| compound | case | theory | remark | base-10 logarithm of the equilibrium fractional coverage of the intact adsorbate at 250 °C, without reactions |
|---|---|---|---|---|
| OH-terminated amorphous Al2O3 (7.2 OH nm⁻²) | Mo(CO)6 adsorbed on a full inhibitor layer of trichloro(propyl)silane (bound by Si(nPr)Cl3 + H* → SiC3H7Cl2* + HCl; 2.7 per nm²), less one molecule per cell,, 1.11 nm² slab cell, gas phase at 10 Pa | transition-state theory on r2SCAN+rVV10 | not checked against measurements; one patch of a glass that a learned potential made; the slab has a lower form; with estimated vibrations | -5.4 |